Computed values

We ran HSE06 on chalcopyrite MgGeAs2 and found that its highest phonon frequency at q = 0 for the cell used in the calculation is 294.6 cm⁻¹. We ran r²SCAN on In2Ca2SrAs4 in No. 12 and found that its highest phonon frequency at q = 0 for the cell used in the calculation is 225.1 cm⁻¹ and its mixing energy relative to Sr3In2As4 and Ca3In2As4 in the C2/m structure is 5.610 meV/atom. When In2Ga3AlNP5 in Cm is calculated with GFN1-xTB (tight binding), the highest phonon frequency at q = 0 for the cell used in the calculation is 429.3 cm⁻¹. When CaO2 in No. 15 is calculated with r²SCAN, the highest phonon frequency at q = 0 for the cell used in the calculation is 892.3 cm⁻¹. We ran PBEsol on KNaHOCl in Pm and found that its highest phonon frequency at q = 0 for the cell used in the calculation is 3647 cm⁻¹ and its mixing energy relative to K2HOCl and Na2HOCl in the P21/m structure is 8.084 meV/atom. When NaLa2TaS6 in P21/c is calculated with PBEsol, the highest phonon frequency at q = 0 for the cell used in the calculation is 380.8 cm⁻¹. When Ga5N4P in Imm2 is calculated with r²SCAN, the highest phonon frequency at q = 0 for the cell used in the calculation is 669.1 cm⁻¹. When Co3Al in Pm-3m is calculated with MEAM (force field), the highest phonon frequency at q = 0 for the cell used in the calculation is 319.8 cm⁻¹.